Hf3ZrS8 (P-3m1) by rVV10 -> lowest q = 0 optical phonon frequency ν_opt (minus sign if imaginary) 16.67 1/cm